First-principles data

| Formula | Symmetry | Theory | Shear modulus μ [GPa] | Modulus of elasticity [GPa] |
|---|---|---|---|---|
| orthorhombic CoNi3O4 | Cmmm, #65 | r²SCAN+U | 100 | 259 |